Simulation summary

| crystal | symmetry | system | method | result |
|---|---|---|---|---|
| Cs4PtAu3 | C2/m | wavelength: 1064, thickness: 10 | GGA-PBEsol | lowest principal plasma energy 1.42 eV; optical reflectivity at a wavelength of 1064 nm 40 %; Q_LSP (−ε′/ε″) at 1064 nm 1.01; L* value 60; a* value 5; b* color value (+ yellow, − blue) 2 |
| Rh₂CsAs₂ | #139 | wavelength: 633, thickness: 10 | r2SCAN+rVV10 | lowest principal plasma energy 1.50 eV; optical reflectivity at a wavelength of 633 nm 33 %; Q_LSP (−ε′/ε″) at 633 nm 0.00; L* value 69; a* value -5; b* color value (+ yellow, − blue) 0.00 |
| Pd₂MgLiSb₂ | #115 | wavelength: 633, thickness: 10 | GGA-PBE | lowest principal plasma energy 6.17 eV; transparency bandwidth above the lowest plasmon energy 0.00 eV; optical reflectivity at a wavelength of 633 nm 78 %; Q_LSP (−ε′/ε″) at 633 nm 2.76; L* value 70; a* value 38 |
| C11b CuZr₂ | - | wavelength: 633, thickness: 10 | GGA-PBE | lowest principal plasma energy 3.59 eV; lowest plasmon energy ħω_pl 14.56 eV; optical reflectivity at a wavelength of 633 nm 58 %; Q_LSP (−ε′/ε″) at 633 nm 0.00; L* value 84; a* value -6 |
| Sc₄Se₄S | #87 | wavelength: 633, thickness: 200 | GGA-PBEsol | lowest principal plasma energy 3.64 eV; ratio of the second-largest to the largest principal plasma energy 0.85; transparency bandwidth above the lowest plasmon energy 0.00 eV; optical reflectivity at a wavelength of 633 nm 24 %; Q_LSP (−ε′/ε″) at 633 nm 0.00; L* value 58 |
| YCI | #12 | - | r²SCAN | lowest principal plasma energy 0.58 eV; solar absorptivity of a planar surface 61 %; Q_LSP (−ε′/ε″) at 633 nm 0.00; optical reflectivity at a wavelength of 633 nm 32 %; daylight transmittance at a film thickness of 10 nm 87 % |
| Al₂Th | #194 | wavelength: 200, thickness: 10 | r²SCAN | lowest principal plasma energy 2.83 eV; optical reflectivity at a wavelength of 200 nm 57 %; Q_LSP (−ε′/ε″) at 200 nm 0.82; L* value 87; a* value 0.00; b* color value (+ yellow, − blue) 0.00 |
| InPd₃Li₃Ge₅ | #55 | wavelength: 800, thickness: 10 | r²SCAN | lowest principal plasma energy 2.22 eV; ratio of the second-largest to the largest principal plasma energy 0.94; optical reflectivity at a wavelength of 800 nm 66 %; Q_LSP (−ε′/ε″) at 800 nm 0.28; L* value 83; a* value -1 |
| CaCo2Si2 | I4/mmm | wavelength: 633, thickness: 10 | GGA-PBEsol | lowest principal plasma energy 3.66 eV; optical reflectivity at a wavelength of 633 nm 47 %; Q_LSP (−ε′/ε″) at 633 nm 0.09; L* value 71; a* value 4; b* color value (+ yellow, − blue) -4 |
| Mg₄CaB | #164 | wavelength: 633, thickness: 10 | GGA-PBEsol | lowest principal plasma energy 2.90 eV; ratio of the second-largest to the largest principal plasma energy 1; optical reflectivity at a wavelength of 633 nm 90 %; Q_LSP (−ε′/ε″) at 633 nm 3.49; L* value 95; a* value 1 |
| Li2PdPt | P-6m2 | wavelength: 633, thickness: 10 | GGA-PBE | lowest principal plasma energy 3.30 eV; optical reflectivity at a wavelength of 633 nm 60 %; Q_LSP (−ε′/ε″) at 633 nm 0.54; L* value 81; a* value -1; b* color value (+ yellow, − blue) 4 |
| AlB2-type zirconium boride | #191 | wavelength: 633, thickness: 10 | GGA-PBEsol | lowest principal plasma energy 4.26 eV; optical reflectivity at a wavelength of 633 nm 54 %; Q_LSP (−ε′/ε″) at 633 nm 0.00; L* value 78; a* value -2; b* color value (+ yellow, − blue) 5 |